{"formula": "La3NiCu3 (100)", "sg": "C2/m, No. 12", "case": "10.0 Å thin film", "xc": "HSE06 hybrid DFT", "density of states N(E) averaged over approximately EF ± 0.2 eV [states/eV per atom]": 0.744}
{"formula": "YScPd2 (110)", "sg": "P4/mmm, No. 123", "case": "9.5 Å thin film", "xc": "r2SCAN meta-GGA", "remark": "doubtful", "density of states N(E) averaged over approximately EF ± 0.2 eV [states/eV per atom]": 0.632}
{"formula": "TiPdP (001)", "sg": "Pnma, No. 62", "case": "3.6 Å thin film", "xc": "r2SCAN meta-GGA", "density of states N(E) averaged over approximately EF ± 0.2 eV [states/eV per atom]": 0.917}
{"formula": "MgY5Sc4 (110)", "sg": "P4/mmm, No. 123", "case": "4.9 Å thin film", "xc": "WC", "density of states N(E) averaged over approximately EF ± 0.2 eV [states/eV per atom]": 2.292}
{"formula": "MoPt", "sg": "P4/mmm, No. 123", "xc": "DFT-LDA", "density of states N(E) averaged over approximately EF ± 0.2 eV [states/eV per atom]": 0.882, "average Fermi velocity [10⁵ m/s]": 4.493}
{"formula": "Ca3PdIn3Ge2", "sg": "P-62m", "case": "(10-10) surface, 18.9 Å film", "xc": "HSE06 hybrid DFT", "remark": "doubtful", "density of states N(E) averaged over approximately EF ± 0.2 eV [states/eV per atom]": 0.341}
{"formula": "YScSe2 (11-20)", "sg": "R3m, No. 160", "case": "9.6 Å thin film", "xc": "HSE06 hybrid DFT", "density of states N(E) averaged over approximately EF ± 0.2 eV [states/eV per atom]": 0.438}
{"formula": "TaNi2Al5", "sg": "I4/mmm", "case": "(100) surface, 7.9 Å film", "xc": "r2SCAN meta-GGA", "density of states N(E) averaged over approximately EF ± 0.2 eV [states/eV per atom]": 0.337}
{"formula": "Ti2RhC", "sg": "R-3m", "case": "(11-20) surface, 4.4 Å film", "xc": "HSE06 hybrid DFT", "density of states N(E) averaged over approximately EF ± 0.2 eV [states/eV per atom]": 0.689}
{"formula": "YHfP2 (11-20)", "sg": "R-3m, No. 166", "case": "7.6 Å thin film", "xc": "WC", "density of states N(E) averaged over approximately EF ± 0.2 eV [states/eV per atom]": 0.425}
{"formula": "La2PtAs2 (10-10)", "sg": "P63/mmc, No. 194", "case": "7.5 Å thin film", "xc": "HSE06 hybrid DFT", "density of states N(E) averaged over approximately EF ± 0.2 eV [states/eV per atom]": 0.242}
{"formula": "Zr3TiN4 (100)", "sg": "I4/mmm, No. 139", "case": "9.0 Å thin film", "xc": "DFT-LDA", "density of states N(E) averaged over approximately EF ± 0.2 eV [states/eV per atom]": 0.439}
{"formula": "SrNiGe2", "sg": "R-3m, No. 166", "xc": "r²SCAN+rVV10", "density of states N(E) averaged over approximately EF ± 0.2 eV [states/eV per atom]": 0.308, "average Fermi velocity [10⁵ m/s]": 6.994}
{"formula": "Nb3Ir4Zn (110)", "sg": "P4/mmm, No. 123", "case": "10.1 Å thin film", "xc": "DFT (PBEsol)", "density of states N(E) averaged over approximately EF ± 0.2 eV [states/eV per atom]": 0.869}
{"formula": "Sc3RhCu2", "sg": "P-3m1", "case": "(10-10) surface, 11.8 Å film", "xc": "HSE06 hybrid DFT", "density of states N(E) averaged over approximately EF ± 0.2 eV [states/eV per atom]": 0.532}
{"formula": "TiAuAl", "sg": "I4mm", "case": "(110) surface, 8.3 Å film", "xc": "WC", "density of states N(E) averaged over approximately EF ± 0.2 eV [states/eV per atom]": 0.938}
{"formula": "RhCo", "sg": "P2/m", "case": "(001) surface, 18.9 Å film", "xc": "DFT-LDA", "density of states N(E) averaged over approximately EF ± 0.2 eV [states/eV per atom]": 1.639, "near-EF spin polarization [%]": -9.82, "largest atomic spin magnetic moment [μB]": 1.706}
{"formula": "K2IrO4 (001)", "sg": "C2/m, No. 12", "case": "5.8 Å thin film", "xc": "BEEF-vdW", "density of states N(E) averaged over approximately EF ± 0.2 eV [states/eV per atom]": 0.571, "near-EF spin polarization [%]": 97.10, "largest atomic spin magnetic moment [μB]": 0.476}
{"formula": "Pd2Zn3Al2", "sg": "C2/m", "xc": "TASK", "density of states N(E) averaged over approximately EF ± 0.2 eV [states/eV per atom]": 0.166}
{"formula": "MoRh2", "sg": "Pnma", "case": "(100) surface, 9.4 Å film", "xc": "HSE06 hybrid DFT", "density of states N(E) averaged over approximately EF ± 0.2 eV [states/eV per atom]": 0.651}
{"formula": "CoPt2Ni (110)", "sg": "Pmm2, No. 25", "case": "6.5 Å thin film", "xc": "DFT (PBEsol)", "density of states N(E) averaged over approximately EF ± 0.2 eV [states/eV per atom]": 1.283, "largest atomic spin magnetic moment [μB]": 2.031}
{"formula": "Zr4NiZn3 (110)", "sg": "P4/mmm, No. 123", "case": "6.9 Å thin film", "xc": "HISS", "density of states N(E) averaged over approximately EF ± 0.2 eV [states/eV per atom]": 0.726}
{"formula": "BaRhPdSb2", "case": "(100) film, about 9 Å thick (on the ordered crystal's own axes), with Ir for the outermost Rh", "xc": "mBEEF", "density of states N(E) averaged over approximately EF ± 0.2 eV [states/eV per atom]": 0.664}
{"formula": "YPdBC", "sg": "P4/nmm, No. 129", "xc": "r²SCAN+D3(BJ)", "density of states N(E) averaged over approximately EF ± 0.2 eV [states/eV per atom]": 0.190}